Calculated properties

* L21 Zn2AuCu: PBEsol net magnetization 0.00 μB/atom
* orthorhombic Ni3Er4Ge (Pmm2): r2SCAN (remark: 4f moments left out) net magnetization 0.00 μB/atom
* trigonal Pt2Ir (P-3m1): r2SCAN net magnetization 0.00 μB/atom
* monoclinic GaBeCuSe3 (Cc): HSE06 net magnetization 0.00 μB/atom
* LiIn5S8 (P-42m): r2SCAN+rVV10 net magnetization 0.00 μB/atom
* triclinic Li2Se2 (P-1): r2SCAN+rVV10 net magnetization 0.00 μB/atom
* tetragonal Ti2Y2O5S2 (I4/mmm): r2SCAN+rVV10 net magnetization 0.00 μB/atom
* monoclinic Fe2Ca2N3 (C2/m): r2SCAN net magnetization 0.00 μB/atom
* CaLa2B10O19 (C2): r2SCAN net magnetization 0.00 μB/atom
* trigonal Ti9C2N4 (P-3c1): PBEsol net magnetization 0.00 μB/atom
* triclinic Mn3NiNd4O12 (P-1): r2SCAN+U (remark: 4f moments left out) net magnetization 0.65 μB/atom
* Heusler Ni2LiGe (Fm-3m): r2SCAN (remark: the magnetic order is undecided) net magnetization 0.06 μB/atom
* TbSb3S6 (P21/m): r2SCAN+rVV10 (remark: 4f moments left out) net magnetization 0.00 μB/atom
* tetragonal AlIn2Ti5 (I4/mmm): r2SCAN (remark: the magnetic order is undecided) net magnetization 0.00 μB/atom
* orthorhombic Sr2Te5 (Cmcm): r2SCAN+rVV10 net magnetization 0.00 μB/atom
* monoclinic Zn2GeSiN4 (P21): r2SCANh net magnetization 0.00 μB/atom
* rhombohedral ScLaO3 (R-3c): r2SCAN+rVV10 net magnetization 0.00 μB/atom
* MgSb2O6 (P-31m): r2SCAN+rVV10 net magnetization 0.00 μB/atom
* Be15CdSi16As32 (I-4): r2SCANh net magnetization 0.00 μB/atom
* cubic perovskite HfCaO3 (Pm-3m): r2SCAN+rVV10 net magnetization 0.00 μB/atom
* YTa(AsO4)2(SO4) (Cc): r2SCAN net magnetization 0.00 μB/atom
* La3PtSn (Pnma): r2SCAN+rVV10 (remark: the magnetic order is undecided) net magnetization 0.16 μB/atom
* CsTl3Sn (Cmcm): r2SCAN net magnetization 0.00 μB/atom
* tetragonal Mn2PrGe2 (I4/mmm): r2SCAN (remark: 4f moments left out) net magnetization 0.00 μB/atom [expt.: saturation moment per atom 0.78 μB (ThCr2Si2 type, powder, 4.2 K, at 20 kOe, Faraday method)]
* MnRuBe4 (F-43m): r2SCAN net magnetization 0.51 μB/atom
* tetragonal FeSm2SrSe5 (I4/mcm): r2SCAN (remark: 4f moments left out; the magnetic order is undecided) net magnetization 0.44 μB/atom
* Zr4C3 (C2/m): PBEsol net magnetization 0.00 μB/atom
* tetragonal Sr4OF6 (P42/nmc): r2SCAN net magnetization 0.00 μB/atom
* Sc5Ru6Sn (P-3m1): r2SCAN net magnetization 0.00 μB/atom
* monoclinic Ga2CaO4 (P21): r2SCAN net magnetization 0.00 μB/atom
* TaNb2B4 (Immm): PBEsol net magnetization 0.00 μB/atom
* rhombohedral Zn17Ca2 (R-3m): r2SCAN net magnetization 0.00 μB/atom